When BeHg3TeS3 (Amm2) is calculated with PBEsol0, the optical absorption threshold at 10 per micron is 2.606 eV, the reflectance at 589 nm is 24.13 %, the refractive index at 589 nm is 2.889, the extinction coefficient at 589 nm is 0.328, the refractive index at 193 nm is 2.358 and the extinction coefficient at 193 nm is 1.180.

We ran r²SCAN on ordered Cd0.6Zn0.4S0.2Te0.8 (Cm) and found that its G_Hill is 18.49 GPa, its isotropic Young's modulus in the Voigt–Reuss–Hill (VRH) scheme is 49.02 GPa, its Poisson's ratio (Voigt–Reuss–Hill average) is 0.326, its polycrystalline longitudinal sound velocity is 3.592 km s⁻¹ and its polycrystalline shear wave velocity is 1.827 km s⁻¹.

We ran HSE06 on BeCd4S5 (I-4) (+1.5% equibiaxial strain in (001)) and found that its theoretical direct gap Eg,dir is 2.526 eV, its mh* (harmonic average over directions) is 0.458 m₀, its strain energy per atom is 1.913 meV atom⁻¹ and its mean biaxial stress (tension positive) is 0.994 GPa.

When CuF6Ti (I4/m) is calculated with optB88-vdW (remark: doubtful: it includes the strain energy of another functional's geometry), the heat of formation is -2.85 eV atom⁻¹.

Experimentally, AgSe2Y (orthorhombic, AgErSe2 type, P212121) has a density of 5.79 g/cm³ (X-ray density). When AgSe2Y (C2/m) is calculated with r²SCAN, the cell length a is 15.57 Å, the b lattice parameter is 4.189 Å, the cell length c is 7.216 Å, the density ρ is 5.617 g/cm^3, the mean nearest-neighbor separation is 2.699 Å and the angle β between the conventional lattice vectors a and c is 117.0 deg.

When LaS2Tl (R-3m) (in the LaTlSe2 lattice) is calculated with MACE-MPA-0 (machine-learned potential), the elastic modulus C44 is 8.44 GPa, the Poisson's ratio (Voigt–Reuss–Hill average) is 0.265, the polycrystalline longitudinal sound velocity is 2.954 km s⁻¹, the polycrystalline shear wave velocity is 1.670 km s⁻¹ and the elastic-constant Debye temperature TD is 172.3 K.

When C16H16N2Se4 (P-1) is calculated with LDA (remark: doubtful), the average electron effective mass is 2.17 m₀.

We ran PET-OMat-S (machine-learned potential) on AsNb2Ni (P21/m) and found that its G_Hill is 65.80 GPa, its isotropic Young's modulus in the Voigt–Reuss–Hill (VRH) scheme is 176.2 GPa, its Poisson's ratio (Voigt–Reuss–Hill average) is 0.339, its polycrystalline longitudinal sound velocity is 5.649 km s⁻¹, its polycrystalline shear wave velocity is 2.788 km s⁻¹ and its elastic-constant Debye temperature TD is 372.4 K.

When AlO4W (C2/m) (+2.4% equibiaxial strain in (001)) is calculated with r²SCAN, the strain energy per atom is 14.83 meV atom⁻¹ and the mean biaxial stress (tension positive) is 10.05 GPa.

When PtAuAg10 (Cm) (+1.6% uniaxial strain along [010], other dimensions held) is calculated with PBEsol, the theoretical band-gap energy is 0.00 eV.

When Cd2CuScTe4 (I-42m) is calculated with HSE03, the theoretical direct gap Eg,dir is 2.046 eV and the mh* (harmonic average over directions) is 3.407 m₀.

We ran vdW-DF-cx on CsNaPo (P4/nmm) and found that its theoretical band-gap energy is 1.48 eV.

When IrRhV2 (Cmmm) is calculated with r2SCAN+SOC, the DOS within ~0.2 eV of EF is 0.544 states/eV per atom.

When FITeZr (R3m) (R3m site ordering, fraction of unlike pairs = 55%) is calculated with PET-MAD-S 1.6+D3(BJ) (machine-learned potential), the average volume per atom is 25.0 Å3/atom.

We ran PBEsol on AgTlMnTe2 (F222) and found that its heat of formation is -0.13 eV atom⁻¹.

We ran HLE16 on CdF6Mo (R-3) and found that its magnetization M is 0.25 μB/atom.